Calculated properties

Pt₄Rh₅ [I4/mmm], (001) surface plane, 7.7 Å film; MS1; work function: 5.36 eV
LaZrNbN3 [P21/m], (010) surface, 9.9 Å film; r²SCAN; work function: 3.12 eV